Simulation summary

[r2SCAN] SiO2 (P3121), α-quartz structure, in tension along [2-1-10], other stresses relaxed (remark: past the peak, where the crystal may have given way; past the first instability in r2SCAN): distance between the Si-O neighbours that the load stretches most (at 36.9% tensile strain) = 2.166 Å